[PBE+D3(BJ)] Pt₃Se₈Ta (space group P2/m, No. 10): length of lattice vector a = 5.396 Å, length of lattice vector b = 3.690 Å, length of lattice vector c = 12.66 Å, ρ = 9.207 g/cm³, mean nearest-neighbor separation = 2.537 Å, ∠(a, c) of the conventional cell = 90.50 degrees
[HSE06] InN₂Sc (space group P3m1, No. 156): calculated smallest direct gap = 2.374 eV
[PBE+D3(BJ)] BaSe₂ (barium diselenide) (space group I4/mmm, No. 139) (remark: without LO-TO splitting): top zone-centre optical mode = 267 cm-1
[PBE+D3(BJ)] S₃Se₅Sn₃Ti (space group P3m1, No. 156), -0.5% biaxial strain parallel to (0001): V/N = 23.2 Å³/atom
[PET-OMat-S (machine-learned potential)] C₂SiW (space group P3m1, No. 156), +1.5% biaxial strain parallel to (0001): total energy per atom referenced to zero strain = 7.122 meV per atom, mean in-plane stress σ∥ (positive = tensile) = 5.883 GPa
[PET-OMat-S (machine-learned potential)] alpha-zirconium, uniaxial strain ∥ [11-20]: -1%: lowest zone-centre optic mode frequency (negative when imaginary) = 57.24 cm-1
[PBEsol] CdMg₄O₆Zn (space group P2/m, No. 10): shortest Zn nearest-neighbour distance = 2.181 Å, longest center-to-vertex distance in the Zn coordination polyhedron = 2.223 Å
[vdW-DF-cx] Mg4AsI5 (space group P-62m): CBM effective mass = 0.22 m₀
[GLLB-SC] ScSe₂Tl (space group R-3m, No. 166) (remark: doubtful): CBM effective mass = 0.95 m₀
[r2SCAN] HfTiO₄ (hafnium titanate) (space group I-4m2, No. 119), +2.4% biaxial strain in (001), no Poisson relaxation: mh* (harmonic average over directions) = 2.485 m₀
[LDA] HgS₃Zn₂ (space group P3m1, No. 156): calculated smallest direct gap = 0.390 eV
[PBEsol] AsMgNa (space group P4/nmm, No. 129), -1.5% biaxial strain parallel to (001): calculated smallest direct gap = 1.026 eV